Simulation summary

We ran DFT-HSE06 on wurtzite InAs (space group P63mc) and found that its high-frequency dielectric constant is 11.3, its refractive index is 3.36, its n_max − n_min is 0.049, its reflectance R (hν < Eg) is 0.292 and its electronic polarisability is 10.4 Å³ per formula unit. In experiments on InAs (F-43m), the electronic permittivity is 12.25 (300 K) and the refractive index is 3.44 (long-wavelength electronic limit).